intermetallic Ca5In [#123], silver replacing indium, 1 in 4 / DFT-r2SCAN / ΔE_sub 0.7 eV
baddeleyite-type TaNO, phosphorus replacing nitrogen, 1 in 16 / DFT-PBEsol (remark: doubtful: the cell isn't fully relaxed) / ΔE_sub 4.5 eV
ε-Fe2N-type ditungsten carbide, scandium replacing tungsten, 1 in 18 / r2SCAN+SOC / ΔE_sub -1.8 eV
MgZn7S5Se3 [#8], tellurium replacing sulfur (site 3 of 5), 1 in 10 / r2SCAN-L (remark: doubtful: it includes the strain energy of another functional's geometry) / ΔE_sub 1.1 eV
SiGeO4 [Cmmm], Sb substituting for Si, 1 in 4 / WC (remark: doubtful: it includes the strain energy of another functional's geometry) / ΔE_sub 6.7 eV
L12 Ni3Ge [#221], bismuth replacing germanium, 1 in 8 / PET-MAD-S 1.6 (machine-learned potential) / ΔE_sub 2.3 eV
cesium cerium copper sulfide (CsCeCuS3) [#63], thorium replacing cerium, 1 in 6 / DFT-r2SCAN / ΔE_sub -0.5 eV
intermetallic HfMn [#227], tantalum replacing hafnium, 1 in 12 / r2SCAN+rVV10 (remark: doubtful: it includes the strain energy of another functional's geometry) / ΔE_sub -0.8 eV
zirconium niobium germanide (Zr3Nb2Ge3) [#193], gallium replacing germanium, 1 in 12 / DFT-PBEsol / ΔE_sub 0.5 eV
La2Ni4AlP3 [P-4m2], Hg substituting for Al, 1 in 4 / optB88-vdW (remark: doubtful: it includes the strain energy of another functional's geometry) / ΔE_sub 1.7 eV
intermetallic Ti2NbSn [#123], molybdenum replacing titanium, 1 in 16 / OFR2 (remark: doubtful: it includes the strain energy of another functional's geometry) / ΔE_sub 0.5 eV
barium platinum silicide (Ba2PtSi) [#38], strontium replacing barium (next to 6 Ba, 3 Pt and 4 Si), 1 in 16 / DFT-PBEsol / ΔE_sub 0.0 eV